DFT results

PET-MAD-S 1.6 (machine-learned potential) run on Ra3SrO4 in Cmmm finished: lowest zone-centre optic mode frequency (negative when imaginary) = -92.44 cm^-1